Ti$_2$CuZn$_8$ (C2/m); r²SCAN; calculated band gap E$_g$ 0.00 eV